Calculated properties

We ran r2SCAN+rVV10 on monoclinic P21/c ZrO₂ with 6.25% cation-site Er doping and 1.56% of O sites vacant for charge compensation (film constrained in plane to the (111) net of the polar phase, biaxially strained by +2%, own lowest-energy orientation, alloy modeled by one Zr₃₀Er₂O₆₃ SQS) and found that its mean Bader charge on Er atoms is 2.20 e, its mean Bader charge on Zr atoms is 2.67 e and its mean Bader charge on O atoms is -1.34 e.
We ran r2SCAN+rVV10 on erbium-doped HfO₂ in the polar Pca2_1 phase, Er on 6.25% of cation sites with compensating V_O on 1.56% of O sites ((001) film, ε_xx = ε_yy = -2%, single SQS cell (Hf₃₀Er₂O₆₃)) and found that its mean Bader charge on Er atoms is 2.19 e, its mean Bader charge on Hf atoms is 2.72 e and its mean Bader charge on O atoms is -1.37 e.
We ran r2SCAN+rVV10 on erbium-doped Hf₀.₅Zr₀.₅O₂ in the polar Pca2_1 phase, Er on 6.25% of cation sites with compensating V_O on 1.56% of O sites ((111) film, ε_xx = ε_yy = +2%, single SQS cell (Hf₁₅Zr₁₅Er₂O₆₃)) and found that its mean Bader charge on Er atoms is 2.21 e, its mean Bader charge on Hf atoms is 2.73 e, its mean Bader charge on Zr atoms is 2.69 e and its mean Bader charge on O atoms is -1.36 e.